DFT results

Calculations on the reaction O-SiMe3* + H2O2 → O-SiMe2(OMe)* + H2O (oxidant's insertion; following O-H* + SiMe3(NMe2) → O-SiMe3* + HNMe2; the grafted Si is bonded to one O of the surface) on α-cristobalite SiO2(101) with 4.9 Q3 silanols (single Si-OH) per nm² (1.63 nm² cell) with transition-state theory on RPBE//r²SCAN+rVV10 (remark: not checked against measurements) yield a common logarithm of the rate constant in s⁻¹ for the adsorbed reactant to cross the barrier at 300 °C of -1.2 and a common logarithm of the rate constant in s⁻¹ for the adsorbed reactant to cross the barrier at 400 °C of 0.7.
With transition-state theory on HSE06-D3(BJ)//r²SCAN+rVV10 with a ωB97M-V cluster correction, we obtain for the etch step (*Ge)(*Si)SiCl2 + Cl(g) → (*Si)SiCl3 + *Ge• (Cl• breaking the Si-Ge back bond, from the Si side; once the site has reacted with 1 Cl2; Ge in place of one of the site's Si neighbours) on Cl-terminated Si(100)-(2×1), one Cl per dimer atom (1.18 nm² cell) (remark: r2SCAN+rVV10 missed its lab check on barriers; includes the strain of a crowded layer; semilocal DFT tends to lower or remove radicals' barriers) a lg(k/s⁻¹) at 25 °C, reactant already adsorbed of 11.2 and a lg(k/s⁻¹) at 250 °C, reactant already adsorbed of 11.6.
With transition-state theory on RPBE//r²SCAN+rVV10, we obtain for the reaction H* + H* → H2(g) (recombinative desorption) at two neighbouring rebonded atoms at a step's foot (Ge-H and Ge-H) on stepped Si(001)-(2×1) with rebonded SB steps, Cl-terminated except at the reaction site (4.73 nm² cell) (remark: r2SCAN+rVV10 missed its lab check on barriers; a state with two lone dangling bonds may have a lower, spin-polarized form) a log10[k(400 °C)/s⁻¹] of 4.2, a log10[k(600 °C)/s⁻¹] of 6.5, a log10[k(800 °C)/s⁻¹] of 8.0 and a log10[k(1000 °C)/s⁻¹] of 9.0.